According to hybrid DFT (HSE06), Y3Fe4CmO12 (Pm, No. 6) has a calculated minimum vertical gap between the valence and conduction bands of 3.64 eV and a calculated band gap with SOC of 3.15 eV. At the r2SCAN+rVV10 level, Cs2RbAgCl5 (Cmc2_1, No. 36) shows an average Bader volume per Cs atom of 37.3 Å3, an average Bader volume per Rb atom of 28.8 Å3, an average Bader volume per Ag atom of 16.4 Å3 and an average Bader volume per Cl atom of 32.7 Å3. According to r2SCAN+U, CoF3 (I4/mcm, No. 140) has an E above hull of 18 meV per atom and a mass density of 3.49 g/cm^3. Experiment gives CoF3 (phase not stated) a density of 3.88 g/cm³ (hexagonal crystals). According to r2SCAN+rVV10, Rb4Ba2SnP4 (Cc) has a mean net atomic charge of Rb from Bader analysis of 0.72 e, a mean net atomic charge of Ba from Bader analysis of 1.33 e, a mean net atomic charge of Sn from Bader analysis of 0.80 e and a mean net atomic charge of P from Bader analysis of -1.58 e.